Within PBE, hexagonal Ti3B5C [P-62m, no. 189] is found to have a density of 4.62 g/cm³, an energy above competing phases of 93 meV/atom, a cohesive energy of 6.99 eV/atom and a states at Fermi level of 0.27 per eV per atom. Within HSE06, orthorhombic CsLaCdTe3 [Cmcm, no. 63] is found to have a computed band gap of 2.41 eV. Within r2SCAN+rVV10, monoclinic MgMoO3(SeO3) [P21, no. 4] is found to have a density of 4.43 g/cm³, an energy above competing phases of 46 meV/atom and a cohesive energy of 4.98 eV/atom. TbNiGa2 [Cmcm] was studied in PBE (remark: 4f moments left out), where its magnetic moment equals 0.00 μB per atom.